Simulation summary

crystal & system & method & average Ag–N(ring) bond length [Å] & number of H-bonds donated by the solute to the outer waters & hydrogen-bond number NHB (donor: outer waters, acceptor: solute) \\
\hline
[Ag(C3H4N2)2]+ in aqueous media & linear, singlet, ligand bound by 2 ring N, protonated at ring N ×2; ligand, in any protonation state: imidazole & B3LYP-D4/C-PCM with 12 explicit outer waters & 2.097 & 2 & 0.00 \\